Simulation summary

1. a-InGaZnO4, In atom (bonded to 5 O; to 6 O without the defect; 2.47 Å from the defect) at an O vacancy (charge 0; the missing O was bonded to 3 In and 1 Zn; nearest metals Zn at 1.6 Å, In at 1.6 Å, In at 2.3 Å, In at 2.5 Å and Ga at 3.6 Å): HSE06 on r2SCAN geometries (remark: such values missed their lab check, which had only other elements; a learned potential made the glass) ¹¹⁵In C_Q -190 MHz
2. amorphous In-Ga-O with In:Ga = 3:1, In atom (bonded to 6 O at 2.09 to 2.48 Å), pristine structure from quench run 4: r²SCAN (remark: such values missed their lab check, which had only other elements; a learned potential made the glass; the sign means little, as η is near 1) ¹¹⁵In C_Q 280 MHz, η (EFG) 0.98
3. amorphous In-Ga-Zn oxide (In:Ga:Zn = 3:1:2), In atom (neighbours O at 2.09, 2.13, 2.30 and 2.34 Å; H at 1.74 Å; nearest metal Ga at 3.07 Å; 1.74 Å from the defect) at interstitial H (charge -1; as H on metal; nearest metals In at 1.7 Å, Ga at 2.9 Å, In at 3.0 Å, In at 3.4 Å and In at 3.4 Å): LAK on r2SCAN geometries (remark: such values missed their lab check, which had only other elements; a learned potential made the glass; usually not the lowest form at this charge; the sign means little, as η is near 1) ¹¹⁵In C_Q 409 MHz, η (EFG) 0.93
4. amorphous In-Zn-O with In:Zn = 5:1, In atom (bonded to 6 O at 2.12 to 2.41 Å), pristine structure from quench run 1: LAK on r2SCAN geometries (remark: such values missed their lab check, which had only other elements; a learned potential made the glass) ¹¹⁵In C_Q -216 MHz
5. amorphous In-Zn-O with In:Zn = 2:1, In atom (bonded to 6 O at 2.09 to 2.42 Å), pristine structure from quench run 2: r2SCAN with semicore states (remark: such values missed their lab check, which had only other elements; a learned potential made the glass) ¹¹⁵In C_Q 205 MHz
6. amorphous In-Ga-Zn oxide (In:Ga:Zn = 3:2:1), In atom (bonded to 6 O; 3.07 Å from the defect) at interstitial H (charge +1; as a hydroxyl; nearest metals Ga at 2.4 Å, In at 2.6 Å, In at 2.9 Å, In at 2.9 Å and In at 3.1 Å): HSE06 on r2SCAN geometries (remark: such values missed their lab check, which had only other elements; a learned potential made the glass; includes a lasting rearrangement of the glass) ¹¹⁵In C_Q 306 MHz
7. amorphous In-Ga-Zn oxide (In:Ga:Zn = 4:1:1), In atom (bonded to 6 O; 3.84 Å from the defect) at an O vacancy holding one H (charge -1; as H on metal; the missing O was bonded to 2 In and 1 Ga; nearest metals In at 1.7 Å, In at 1.8 Å, In at 2.1 Å, In at 3.0 Å and In at 3.6 Å): HSE06 on r2SCAN geometries (remark: such values missed their lab check, which had only other elements; a learned potential made the glass; it may ionize in a larger cell; metals trap two of the electrons, and in HSE06 such forms are almost never as stable as charge +1) ¹¹⁵In C_Q -187 MHz
8. a-In2O3, In atom (bonded to 6 O at 2.19 to 2.26 Å), pristine structure from quench run 3: HSE06 on r2SCAN geometries (remark: such values missed their lab check, which had only other elements; a learned potential made the glass) ¹¹⁵In C_Q -90 MHz
9. amorphous In-Ga-Zn-O (In:Ga:Zn = 10:1:1), In atom (bonded to 6 O; 2.64 Å from the defect) at interstitial H (charge +1; as a hydroxyl; nearest metals Ga at 2.4 Å, In at 2.6 Å, In at 2.9 Å, In at 3.1 Å and In at 3.3 Å): LAK on r2SCAN geometries (remark: such values missed their lab check, which had only other elements; a learned potential made the glass; includes a lasting rearrangement of the glass) ¹¹⁵In C_Q -245 MHz
10. amorphous In-Ga-Zn oxide (In:Ga:Zn = 2:1:1), In atom (bonded to 6 O; 3.67 Å from the defect) at an O vacancy holding one H (charge -1; as H on metal; the missing O was bonded to 2 In and 2 Zn; nearest metals Zn at 1.5 Å, In at 2.1 Å, In at 2.2 Å, Zn at 2.4 Å and In at 3.4 Å): HSE06 on r2SCAN geometries (remark: such values missed their lab check, which had only other elements; a learned potential made the glass; it may ionize in a larger cell; metals trap two of the electrons, and in HSE06 such forms are almost never as stable as charge +1; the sign means little, as η is near 1) ¹¹⁵In C_Q 188 MHz
11. amorphous In-Zn-O with In:Zn = 1:1, In atom (bonded to 6 O; to 5 O without the defect; 3.53 Å from the defect) at an O vacancy holding two H (charge 0; as two H on metals; the missing O was bonded to 4 In; nearest metals In at 2.1 Å, In at 2.1 Å, In at 2.3 Å, In at 2.5 Å and In at 3.5 Å): LAK on r2SCAN geometries (remark: such values missed their lab check, which had only other elements; a learned potential made the glass; includes a lasting rearrangement of the glass; the sign means little, as η is near 1) ¹¹⁵In C_Q -181 MHz
12. amorphous In-Ga-Zn oxide (In:Ga:Zn = 1:1:2), In atom (bonded to 4 O at 2.05 to 2.11 Å), defect-free, quenched sample 3: r²SCAN (remark: such values missed their lab check, which had only other elements; a learned potential made the glass) ¹¹⁵In C_Q -149 MHz, η (EFG) 0.20
13. amorphous In-Zn-O with In:Zn = 1:2, In atom (bonded to 5 O; 3.92 Å from the defect) at an O vacancy (charge 0; the missing O was bonded to 1 In and 3 Zn; nearest metals In at 1.9 Å, Zn at 2.0 Å, Zn at 2.5 Å, Zn at 2.6 Å and Zn at 3.3 Å): HSE06 on r2SCAN geometries (remark: such values missed their lab check, which had only other elements; a learned potential made the glass; the structure isn't a minimum in HSE06; includes a lasting rearrangement of the glass; the sign means little, as η is near 1) ¹¹⁵In C_Q 179 MHz
14. amorphous In-Ga-Zn-O (In:Ga:Zn = 4:2:3), In atom (bonded to 6 O; 3.95 Å from the defect) at interstitial H (charge +1; as a hydroxyl; nearest metals In at 2.6 Å, In at 2.6 Å, In at 2.7 Å, Ga at 2.8 Å and In at 3.0 Å): r²SCAN (remark: such values missed their lab check, which had only other elements; a learned potential made the glass) ¹¹⁵In C_Q -168 MHz, η (EFG) 0.02
15. amorphous In-Ga-Zn-O (In:Ga:Zn = 5:1:3), In atom (bonded to 5 O and 1 H; to 6 O without the defect; 2.38 Å from the defect) at an O vacancy holding two H (charge 0; as two H on metals; the missing O was bonded to 3 In and 1 Zn; nearest metals In at 2.0 Å, In at 2.5 Å, Zn at 2.5 Å, In at 2.7 Å and In at 2.8 Å): r²SCAN (remark: such values missed their lab check, which had only other elements; a learned potential made the glass; includes a lasting rearrangement of the glass) ¹¹⁵In C_Q 260 MHz, η (EFG) 0.48
16. amorphous In-Ga-Zn oxide (In:Ga:Zn = 2:2:1), In atom (bonded to 6 O; 2.71 Å from the defect) at interstitial H (charge -1; as H on metal; nearest metals Ga at 1.8 Å, In at 2.0 Å, In at 2.7 Å, In at 3.0 Å and Ga at 3.0 Å): LAK on r2SCAN geometries (remark: such values missed their lab check, which had only other elements; a learned potential made the glass; usually not the lowest form at this charge) ¹¹⁵In C_Q 173 MHz